Relaxed structures from a DFT study of the gas-phase reaction Ru(cymene) + Si(OH)3(Si(OH)3) → Ru(Si(OH)3)2(cymene); second reactant: a molecular model of an oxygen vacancy, surface modeled: silica, cymene: p-cymene

They can include metastable forms and fragments. Learned potentials proposed many of the starting structures.

A free molecule (10 C, 20 H, 6 O, 1 Ru and 2 Si atoms, singlet), relaxed in ωB97X-D3(BJ):
39
pbc="F F F"
Ru 0.686 -0.04 0.284
C 2.56 2.845 0.254
H 2.932 2.775 1.285
H 3.314 2.393 -0.404
H 2.454 3.91 -0.013
C 1.236 2.144 0.111
C 0.842 1.556 -1.134
H 1.519 1.59 -1.989
C -0.426 0.919 -1.272
H -0.693 0.473 -2.231
C -1.363 0.853 -0.186
C -2.74 0.253 -0.386
H -2.674 -0.38 -1.283
C -3.178 -0.647 0.771
H -4.137 -1.131 0.53
H -2.43 -1.434 0.949
H -3.323 -0.079 1.704
C -3.754 1.377 -0.647
H -3.45 2.004 -1.499
H -4.75 0.959 -0.868
H -3.848 2.031 0.236
C -0.918 1.348 1.054
H -1.544 1.228 1.939
C 0.352 1.998 1.199
H 0.663 2.337 2.189
O -1.136 -2.37 -1.412
H -1.122 -2.737 -2.303
Si 0.4 -2.036 -0.84
O 0.735 -3.32 0.234
H 0.29 -4.146 0.013
O 1.266 -2.334 -2.242
H 2.189 -2.065 -2.197
O 1.516 -1.203 2.034
H 1.11 -2.082 1.981
Si 2.664 -0.957 0.755
O 3.921 -0.026 1.264
H 4.705 -0.522 1.525
O 3.389 -2.385 0.359
H 2.744 -3.099 0.234

The reactants' complex (10 C, 20 H, 6 O, 1 Ru and 2 Si atoms, triplet), relaxed in ωB97X-D3(BJ):
39
pbc="F F F"
Ru -0.209 1.185 0.021
C 2.628 2.72 1.024
H 2.259 3.731 0.796
H 2.479 2.532 2.099
H 3.714 2.702 0.829
C 1.923 1.682 0.187
C 1.476 1.981 -1.134
H 1.594 2.996 -1.522
C 0.848 0.991 -1.94
H 0.502 1.259 -2.94
C 0.667 -0.335 -1.456
C 0.047 -1.411 -2.334
H -0.162 -2.282 -1.685
C 1.056 -1.879 -3.393
H 0.642 -2.705 -3.993
H 1.307 -1.053 -4.078
H 1.991 -2.224 -2.925
C -1.274 -0.971 -2.976
H -1.991 -0.624 -2.216
H -1.729 -1.807 -3.531
H -1.116 -0.148 -3.69
C 1.121 -0.639 -0.142
H 1 -1.647 0.263
C 1.731 0.354 0.674
H 2.063 0.086 1.679
O -1.505 -0.547 4.627
H -2.467 -0.521 4.594
Si -0.735 -0.177 3.219
O -0.252 1.389 3.295
H 0.127 1.702 2.453
O 0.55 -1.205 3.132
H 0.563 -1.879 3.819
Si -2.24 -0.496 1.481
O -3.681 -0.719 2.255
H -4.403 -1.118 1.757
O -2.39 0.872 0.499
H -2.762 1.653 0.926
O -2.063 -1.763 0.459
H -1.305 -1.687 -0.133
